We ran PBEsol+DMFT on a neutral molybdenum-site vacancy (next to 2 Co, 10 Mo and 2 Ti) in monoclinic TiMo6Co (C2/m, No. 12) (supercell of 24 atoms) and found that its largest long-lived d-shell local moment in the paramagnetic state is 0.892 Bohr magnetons and its largest instantaneous d-electron local moment is 1.778 Bohr magnetons.
When hexagonal Ir3Co (P-6m2, No. 187) is calculated with PBEsol+DMFT, the largest long-lived d-shell local moment in the paramagnetic state is 0.812 Bohr magnetons, the largest instantaneous d-electron local moment is 1.684 Bohr magnetons and the effective mass enhancement is 1.591.
We ran PBEsol+DMFT on the (010) surface of MgTiAu4 (Cmmm) (8.6 Å film) and found that its largest long-lived d-shell local moment in the paramagnetic state is 0.636 Bohr magnetons, its largest instantaneous d-electron local moment is 1.762 Bohr magnetons and its effective mass enhancement is 1.361.
When tetragonal ScNi2Cu4 (101) (I4/mmm, No. 139) (3.7 Å thick film) is calculated with PBEsol+DMFT, the largest long-lived d-shell local moment in the paramagnetic state is 0.172 Bohr magnetons, the largest instantaneous d-electron local moment is 0.985 Bohr magnetons and the effective mass enhancement is 1.400.
When a nitrogen substitutional on oxygen in orthorhombic Ti3SiO (Cmcm, No. 63) (1-in-6 replacement) is calculated with PBEsol+DMFT, the largest long-lived d-shell local moment in the paramagnetic state is 0.118 Bohr magnetons and the largest instantaneous d-electron local moment is 1.615 Bohr magnetons.
We ran PBEsol+DMFT on Ni substituting for In in In2S3 (R-3c) (1 in 12) and found that its largest long-lived d-shell local moment in the paramagnetic state is 0.777 Bohr magnetons and its largest instantaneous d-electron local moment is 1.289 Bohr magnetons.
When tetragonal MnCu3In4 (I4/mmm, No. 139) is calculated with PBEsol+DMFT, the largest long-lived d-shell local moment in the paramagnetic state is 2.736 Bohr magnetons and the largest instantaneous d-electron local moment is 3.050 Bohr magnetons.
We ran PBEsol+DMFT on cubic CaCu3Si4O12 (Im-3, No. 204) and found that its largest long-lived d-shell local moment in the paramagnetic state is 0.869 Bohr magnetons and its largest instantaneous d-electron local moment is 0.940 Bohr magnetons.
We ran PBEsol+DMFT on rhombohedral CoNi2Zn (R-3m, No. 166) and found that its largest long-lived d-shell local moment in the paramagnetic state is 0.946 Bohr magnetons, its largest instantaneous d-electron local moment is 1.651 Bohr magnetons and its effective mass enhancement is 2.220.
When HfTaTi2Se8 (C2/m) is calculated with PBEsol+DMFT, the largest long-lived d-shell local moment in the paramagnetic state is 0.135 Bohr magnetons, the largest instantaneous d-electron local moment is 1.495 Bohr magnetons and the effective mass enhancement is 1.099.
We ran PBEsol+DMFT on rhombohedral Ti2SbTe2 (R-3m, No. 166) and found that its largest long-lived d-shell local moment in the paramagnetic state is 0.195 Bohr magnetons, its largest instantaneous d-electron local moment is 1.610 Bohr magnetons and its effective mass enhancement is 1.231.
We ran PBEsol+DMFT on ZrNb5N6 (R32) and found that its largest long-lived d-shell local moment in the paramagnetic state is 0.088 Bohr magnetons and its largest instantaneous d-electron local moment is 1.572 Bohr magnetons.
We ran PBEsol+DMFT on neutral antisite ruthenium on the tantalum sublattice in cubic TaRuNi4 (F-43m, No. 216) (supercell of 24 atoms) and found that its largest long-lived d-shell local moment in the paramagnetic state is 0.290 Bohr magnetons and its largest instantaneous d-electron local moment is 1.596 Bohr magnetons.
When Co8Fe5RuNi2 (Fmm2) is calculated with PBEsol+DMFT, the largest long-lived d-shell local moment in the paramagnetic state is 1.890 Bohr magnetons and the largest instantaneous d-electron local moment is 2.419 Bohr magnetons.
When tetragonal MnFe6Pt2Ni (P4mm, No. 99) is calculated with PBEsol+DMFT, the largest long-lived d-shell local moment in the paramagnetic state is 2.493 Bohr magnetons and the largest instantaneous d-electron local moment is 2.755 Bohr magnetons.
We ran PBEsol+DMFT on Ti2MnTe6 (C2/m) and found that its largest long-lived d-shell local moment in the paramagnetic state is 3.342 Bohr magnetons and its largest instantaneous d-electron local moment is 3.533 Bohr magnetons.
We ran PBEsol+DMFT on ilmenite-type zinc metatitanate and found that its largest long-lived d-shell local moment in the paramagnetic state is 0.000 Bohr magnetons and its largest instantaneous d-electron local moment is 1.173 Bohr magnetons.
We ran PBEsol+DMFT on the (001) surface of MnIr4 (I4/m) (3.8 Å film) (remark: not the ground state) and found that its largest long-lived d-shell local moment in the paramagnetic state is 4.029 Bohr magnetons and its largest instantaneous d-electron local moment is 4.112 Bohr magnetons.
When neutral antisite iridium on the gallium sublattice in cubic IrCoGa2 (Fm-3m, No. 225) (supercell of 32 atoms) is calculated with PBEsol+DMFT, the largest long-lived d-shell local moment in the paramagnetic state is 0.549 Bohr magnetons and the largest instantaneous d-electron local moment is 1.477 Bohr magnetons.
We ran PBEsol+DMFT on monoclinic MnPdPt4 (C2/m, No. 12) (remark: not the ground state) and found that its largest long-lived d-shell local moment in the paramagnetic state is 3.995 Bohr magnetons and its largest instantaneous d-electron local moment is 4.096 Bohr magnetons.
When tetragonal WFeIr2 (100) (I4/mmm, No. 139) (5.7 Å thick film) is calculated with PBEsol+DMFT, the largest long-lived d-shell local moment in the paramagnetic state is 2.460 Bohr magnetons and the largest instantaneous d-electron local moment is 2.706 Bohr magnetons.
When tetragonal Sr2Ti2Bi2OF2 (I4/mmm, No. 139) is calculated with PBEsol+DMFT, the largest long-lived d-shell local moment in the paramagnetic state is 0.313 Bohr magnetons, the largest instantaneous d-electron local moment is 1.519 Bohr magnetons and the effective mass enhancement is 1.420.
When Ru substituting for Sn in L12 Pd3Sn (Pm-3m) (1 in 8) is calculated with PBEsol+DMFT, the largest long-lived d-shell local moment in the paramagnetic state is 2.008 Bohr magnetons and the largest instantaneous d-electron local moment is 2.318 Bohr magnetons.
When a neutral O vacancy in Ba2RuAlO6 (Fm-3m) (30-atom cell) is calculated with PBEsol+DMFT (remark: not the ground state), the largest long-lived d-shell local moment in the paramagnetic state is 3.169 Bohr magnetons and the largest instantaneous d-electron local moment is 3.358 Bohr magnetons.